A neutral Ge monovacancy in GeMn3 (space group #221) (32-atom cell) was studied in PBEsol, where its mean radial displacement of the defect's first coordination shell (positive outward) equals -0.074 Å and its maximum atomic displacement in the host lattice equals 0.074 Å. A neutral Si vacancy (site 1 of 3) in Ge3Si (space group Cm) (36-atom cell) was studied in PBEsol, where its mean radial displacement of the defect's first coordination shell (positive outward) equals -0.254 Å and its maximum atomic displacement in the host lattice equals 0.438 Å. A neutral Si monovacancy (next to 1 Ge and 3 Si) in Ge5Si7 (space group #146) (24-atom cell) was studied in PBEsol, where its mean radial displacement of the defect's first coordination shell (positive outward) equals -0.361 Å and its maximum atomic displacement in the host lattice equals 0.395 Å. Neutral W on the Ti site (site 1 of 3) in Al8Ti3W (space group #38) (36-atom cell) was studied in r2SCAN, where its mean radial displacement of the defect's first coordination shell (positive outward) equals -0.012 Å and its maximum atomic displacement in the host lattice equals 0.023 Å. A neutral W monovacancy (site 1 of 2) in N3TaW2 (space group #159) (36-atom cell) was studied in PBE, where its mean radial displacement of the defect's first coordination shell (positive outward) equals 0.085 Å and its maximum atomic displacement in the host lattice equals 0.116 Å. A neutral Ga monovacancy in Ag2GaInO4 (space group #10) (32-atom cell) was studied in PBEsol, where its mean radial displacement of the defect's first coordination shell (positive outward) equals 0.325 Å and its maximum atomic displacement in the host lattice equals 0.381 Å. Within PBEsol, a neutral W monovacancy in MgCu2-type W2Zr (24-atom cell) is found to have a mean radial displacement of the defect's first coordination shell (positive outward) of -0.076 Å and a maximum atomic displacement in the host lattice of 0.077 Å. Within r2SCAN, a neutral lattice vacancy in α-Ti (36-atom cell) is found to have a mean radial displacement of the defect's first coordination shell (positive outward) of -0.016 Å and a maximum atomic displacement in the host lattice of 0.044 Å. Within PBE, a neutral Mg vacancy in MgH2MoO5 (space group P-1) (36-atom cell) is found to have a mean radial displacement of the defect's first coordination shell (positive outward) of 0.000 Å and a maximum atomic displacement in the host lattice of 2.415 Å. Within PBE, a neutral Si monovacancy in SiTiY (space group #129) (24-atom cell) is found to have a mean radial displacement of the defect's first coordination shell (positive outward) of 0.023 Å and a maximum atomic displacement in the host lattice of 0.040 Å. A neutral Sn monovacancy in O6Si2Sn (space group #5) (36-atom cell) was studied in PBEsol, where its mean radial displacement of the defect's first coordination shell (positive outward) equals 0.032 Å and its maximum atomic displacement in the host lattice equals 0.262 Å. A neutral Ge monovacancy in Ge2NiPd2Ru (space group #115) (24-atom cell) was studied in PBEsol, where its mean radial displacement of the defect's first coordination shell (positive outward) equals -0.065 Å and its maximum atomic displacement in the host lattice equals 0.469 Å. A neutral Sr vacancy in cubic SrTiO3 (space group Pm-3m) (40-atom cell) was studied in PBE, where its mean radial displacement of the defect's first coordination shell (positive outward) equals 0.075 Å and its maximum atomic displacement in the host lattice equals 0.075 Å. Neutral Zr on the Mo site in Li2MoO6Zr (space group #146) (40-atom cell) was studied in PBE, where its mean radial displacement of the defect's first coordination shell (positive outward) equals 0.152 Å and its maximum atomic displacement in the host lattice equals 0.209 Å. A neutral Te vacancy (site 1 of 3) in VMoSTe3 (space group P3m1) (24-atom cell) was studied in rVV10, where its mean radial displacement of the defect's first coordination shell (positive outward) equals 0.420 Å and its maximum atomic displacement in the host lattice equals 1.210 Å. Within PBE, a neutral N monovacancy (next to 2 Al, 1 In and 3 Sc) in AlInN6Sc4 (space group #12) (24-atom cell) is found to have a mean radial displacement of the defect's first coordination shell (positive outward) of 0.057 Å and a maximum atomic displacement in the host lattice of 0.340 Å.